DFT results

1. monoclinic In₃Pb₂ [C2/m, No. 12]: GGA-PBE average of the 12 shortest interatomic distances from the Pb site 3.465 Å